First-principles data

Conduction electrons in BaNpO$_{4}$(OH)·H$_{2}$O (space group P$\bar{1}$, No. 2) was studied in r²SCAN+SOC (remark: The undoped crystal's own electrons and holes change the coefficient by 10 μV/K or more up to 10¹⁹ per cm³ at 900 K, and the second set's often at heavier doping and lower temperature too. Those values, of which some even have their sign reversed, hang on the gap, and on giving electrons and holes the same relaxation time. r2SCAN usually makes a gap too narrow. HSE06 gives these bands a gap of 3.18 eV; The electrons are so heavy that they may hop rather than move in bands, which the calculation assumes), where its thermopower S with 1e+18 carriers/cm³ at 900 K equals 820 μV K⁻¹, its thermopower S with 1e+19 carriers/cm³ at 900 K equals -79 μV K⁻¹, its thermopower S with 1e+20 carriers/cm³ at 900 K equals -412 μV K⁻¹ and its thermopower S with 1e+21 carriers/cm³ at 900 K equals -218 μV K⁻¹.